Simulation summary

According to r2SCAN's bands fitted to HSE06's (with spin-orbit coupling), CdI2-type SnSe₂ (temperature: 900, bands: hse06, carriers: holes, doping: 19) has an E_CBM − E_VBM of the bands used (HSE06+SOC) of 1.07 eV.
At the r2SCAN's bands fitted to HSE06's (with spin-orbit coupling) level, Lu2UO6 (space group P2/c) (temperature: 900, bands: hse06, carriers: electrons, doping: 19) shows an E_CBM − E_VBM of the bands used (HSE06+SOC) of 2.73 eV.
According to r2SCAN's bands fitted to HSE06's (with spin-orbit coupling), CuBe2GaTe4 (space group I-4) (temperature: 300, bands: hse06, carriers: holes, doping: 19) has an E_CBM − E_VBM of the bands used (HSE06+SOC) of 1.36 eV.
At the r2SCAN's bands fitted to HSE06's (with spin-orbit coupling) level, orthorhombic RbSn₃As₃ (space group Pnma) shows an E_CBM − E_VBM of the bands used (HSE06+SOC) of 0.97 eV.
At the r2SCAN's bands fitted to HSE06's (with spin-orbit coupling) level, orthorhombic Zn₂GaO₂N (space group Cmc2₁) (temperature: 600, bands: hse06, carriers: electrons, doping: 19) shows an E_CBM − E_VBM of the bands used (HSE06+SOC) of 2.36 eV.
According to r2SCAN's bands fitted to HSE06's (with spin-orbit coupling), rhombohedral Sb₂TeSe₂ (space group R-3m) has an E_CBM − E_VBM of the bands used (HSE06+SOC) of 0.19 eV.
At the r2SCAN's bands fitted to HSE06's (with spin-orbit coupling) level, orthorhombic ordered Cd₀.₆Zn₀.₄Te₀.₂Se₀.₈ (space group Imm2) shows an E_CBM − E_VBM of the bands used (HSE06+SOC) of 1.21 eV.
At the r2SCAN's bands fitted to HSE06's (with spin-orbit coupling) level, orthorhombic LaTaO₄ (space group Cmc2₁) shows an E_CBM − E_VBM of the bands used (HSE06+SOC) of 4.85 eV.
At the r2SCAN's bands fitted to HSE06's (with spin-orbit coupling) level, zincblende CdSe shows an E_CBM − E_VBM of the bands used (HSE06+SOC) of 1.39 eV.
At the r2SCAN's bands fitted to HSE06's (with spin-orbit coupling) level, Ba4In6O13 (space group Iba2) shows an E_CBM − E_VBM of the bands used (HSE06+SOC) of 1.65 eV.
According to r2SCAN's bands fitted to HSE06's (with spin-orbit coupling), MgGeP2 (space group I-42d) has an E_CBM − E_VBM of the bands used (HSE06+SOC) of 1.99 eV.
According to r2SCAN's bands fitted to HSE06's (with spin-orbit coupling), Bi4CdSe7 (space group P21/m) (temperature: 900, bands: hse06, carriers: electrons, doping: 19) has an E_CBM − E_VBM of the bands used (HSE06+SOC) of 0.62 eV.